wollastonite (CaSiO3) (P-1): calculated and measured properties

Transverse speed of sound
- calculated, r2SCAN meta-GGA: 4.18 km/s
- measured: 4.26 km/s (wollastonite)

Lattice thermal conductivity at 300 K
- calculated, Boltzmann equation in r2SCAN: 4.62 W/(m K)
- calculated, r2SCAN meta-GGA: 4.6 W/(m K)
- measured: 4.03 W/(m K) (thermal conductivity, wollastonite, polycrystal, 298 K)
- measured: 2.5 W/(m K) (thermal conductivity, wollastonite)